- diffusion of the interstitial Cu along the (10-12) twin boundary in WC-type TaN: DFT-r2SCAN (remark: not checked against measurements) defect formation energy at the boundary minus that of the same defect in bulk TaN -5.22 eV